Computed values

At the r2SCAN+rVV10 level, atomic O adsorbed on the clean NiAl(110) surface (1.08/nm² coverage) shows a shortest bond from adsorbate O to surface Ni of 1.96 Å and a shortest bond from adsorbate O to surface Al of 1.80 Å.
According to rev-vdW-DF2, H₂O adsorbed on the clean Ni(100) surface (adsorbed without dissociation, 1.04/nm²) has a shortest bond from adsorbate O to surface Ni of 2.23 Å.